Calculations on Hg2MnTe3 (space group Cm) with LDA yield a unit-cell parameter a of 7.679 Å, a lattice parameter b of 4.488 Å, a c lattice constant of 10.83 Å, a crystal density of 7.464 g/cc, a mean nearest-neighbor separation of 2.690 Å and a conventional unit cell angle β of 90.05 degrees.